Computed values

Task: estimate the GGA-PBE result for Cd7S2Se5 (space group Immm) (ordering with Immm symmetry, 43% of pairs unlike).
Answer: relative energy vs. the Immm ordering with 48% heteroatomic pairs 0.848 meV per atom